Calculated properties

Formula; Symmetry; Case; Functional; Dimensionless figure of merit at 600 K, optimised over electron concentration, with the phonon thermal conductivity scaled from 300 K
Tl3ScSi2Te6; P-31c; temperature: 600, bands: hse06, carriers: electrons, doping: 19; derived from AMSET without the carriers' screening of phonons (r2SCAN's bands fitted to HSE06's, with spin-orbit coupling), and from the phonons' Boltzmann equation (r2SCAN+rVV10); 1.04
zinc-blende BePo; -; temperature: 300; derived from AMSET without the carriers' screening of phonons (r2SCAN's bands fitted to HSE06's, with spin-orbit coupling), and from the phonons' Boltzmann equation (r2SCAN); 0.090